| compound | space group | functional | theoretical direct band gap [eV] | ρ_calc [g/cm3] | formation energy with respect to competing phases [meV/atom] |
|---|---|---|---|---|---|
| TlCrO3 | Pnma, orthorhombic | hybrid DFT (HSE06) | 1.87 | 9.24 | 36 |